Simulation summary

Cr2Pd9Ag (P4/mmm) | r2SCAN | density of states at the Fermi level 1.35 per eV per atom
C7H11N3O3 (P-1, no. 2) | r2SCAN+rVV10 | formation energy from the elements -0.21 eV atom⁻¹
W8Fe (I4/mmm) | r2SCAN | incompressibility 296 GPa
YRu6As4 (P-6m2, no. 187) | r2SCAN | average Bader charge of Y 1.78 e | average Bader charge of Ru -0.13 e | average Bader charge of As -0.24 e
CoNi6Cu2 (P-6m2, no. 187) | r2SCAN | real part of the dielectric constant at a wavelength of 633 nm -14 | absorptive part ε_2 of the complex permittivity for 633 nm light 22
Ta5Ge3C (P63/mcm, no. 193) | r2SCAN | real part of the dielectric constant at a wavelength of 633 nm 0.82 | absorptive part ε_2 of the complex permittivity for 633 nm light 23
Ta3B2As (P63/mmc, no. 194) | r2SCAN | average interband contribution to Im(ε) in the 800–2500 nm range 39
Hf3Au4Si2 (P-62m, no. 189) | r2SCAN | volume 17.7 A^3/atom
HgFe2Cl8 (C2/m, no. 12) | r2SCAN+U+rVV10 | electron occupation of the 5d subshell per mercury atom 10 | DOS-weighted average of E − E_VBM over occupied Hg 5d states -5.19 eV | electron occupation of the 3d subshell per iron atom 5.8 | DOS-weighted average of E − E_VBM over occupied Fe 3d states -5.31 eV | electron occupation of the 3p subshell per chlorine atom 5.5 | DOS-weighted average of E − E_VBM over occupied Cl 3p states -1.58 eV
K2MnHfSe4 (P2/m, no. 10) | r2SCAN+rVV10 | effective mass of electrons 0.54 m_e
TlNbOBr4 (C2, no. 5) | HSE06 | theoretical E_g 1.78 eV
Bi2V3(PO4)6 (P1, no. 1) | r2SCAN+U | ΔE_hull 68 meV per atom | ρ 4.14 g/cm^3 | spin-orbit-corrected formation energy per atom -2.275 eV atom⁻¹
K2VO2(PO4) (P21/c) | r2SCAN | shear modulus of elasticity 12.8 GPa | tensile modulus 32.5 GPa | negative ratio of transverse to axial strain 0.27 | ρ 2.63 g/cm^3 | modulus of hydrostatic compression 22.9 GPa | universal elastic anisotropy (A_U) 0.46
Hf4ZnC2S (P-6m2) | r2SCAN | bare conduction-electron plasma energy E_p 3.65 eV | minimum unscreened ħω_p over polarizations 1.73 eV | lowest-energy plasmon 20.37 eV | plasmonic quality factor −ε_1/ε_2 at 633 nm 0.06 | opaque-surface solar absorptance α_sol 49 % | T_lum (film thickness 10 nm) 38 %
Pd3Au3Te8 (R-3m, no. 166) | r2SCAN+rVV10 | volume 26.6 A^3/atom
Ta2Nb5W (I4/mmm, no. 139) | r2SCAN | hyperbolic bandwidth 0.00 eV | average interband contribution to Im(ε) in the 800–2500 nm range 16